Li3NiCoMnO6 in C2 was studied in r2SCAN+U, where its net spin moment equals 0.00 Bohr magnetons per atom.

Within r2SCAN+rVV10, Th(SeO$_3$)$_2$ in C2/c, No. 15 is found to have a heat of formation of -1.98 eV/atom.